anti-CdI2-type Ti2O [P-3m1] by r2SCAN -> magnetic moment 0.00 μ_B/atom
NiLu2O4 [P2_1/c, #14] by r2SCAN+U -> maximum local magnetic moment 1.66 μB, μ0M 0.00 T, energy change from FM to the most stable non-FM ordering -37 meV per magnetic atom
CuCr4VS8 [Pmma], (111) surface by r2SCAN -> surface energy 0.88 J/m^2
PtIn2Te5 [R-3m] by r2SCAN+rVV10 -> mass per unit volume 7.84 g/cm^3, signed distance to the hull of all other phases (positive above) 47 meV/atom, atomisation energy per atom 3.37 eV atom⁻¹, total DOS at the Fermi energy 0.24 per eV per atom
CaBa2Se [P4/nmm, #129] by r2SCAN -> magnetic moment 0.04 μ_B/atom
InCdIr [Pmmm, #47] by r2SCAN+rVV10 -> mass per unit volume 11.08 g/cm^3, signed distance to the hull of all other phases (positive above) -6 meV/atom, atomisation energy per atom 4.03 eV atom⁻¹, total DOS at the Fermi energy 0.30 per eV per atom
KH2PO4 [Fdd2] by GW (G₀W₀@r2SCAN) -> calculated Eg 9.29 eV [experiment: KH2PO4 (I-42d): optical gap 7.0 eV (approximate one-photon absorption edge)]
BiSr3O5 [P-1, #2] by r2SCAN -> volume per atom 17.2 Å^3/atom
Mn3O4H2 [I2_13, #199] by r2SCAN+U -> stabilisation energy of the lowest-energy order found (collinear or non-collinear) with respect to the candidate's own magnetic order 7.6 meV per magnetic atom, noncollinear stabilization energy with the crystal structure held fixed 9.5 meV per magnetic atom, angle between the closest noncollinear magnetic moments 135 degrees, stabilisation energy of non-collinear magnetic order with respect to the lowest-energy collinear order 7.6 meV per magnetic atom, noncoplanar energy gain ΔE vs. the lowest collinear or coplanar spin arrangement 0.0 meV per magnetic atom, stabilization energy of the lowest collinear or noncollinear state relative to the ferromagnet 96 meV per magnetic atom
Al3LaTe6 [I422, #97] by r2SCAN+rVV10 -> mass per unit volume 4.96 g/cm^3, atomisation energy per atom 3.90 eV atom⁻¹
Y3InN4 [Pmn21] by r2SCAN -> magnetic moment 0.00 μ_B/atom
Hf4La3N4 [P-3m1, #164] by r2SCAN (remark: the magnetic order is undecided) -> magnetic moment 0.01 μ_B/atom